compound  symmetry  functional  result
MgSbAs  I2$_1$2$_1$2$_1$, orthorhombic  rMS-RPBEl  mean electron effective mass 0.19 m_e
Al$_2$In$_4$AsPSb$_4$  C2, monoclinic  LDA  calculated band gap 0.0 eV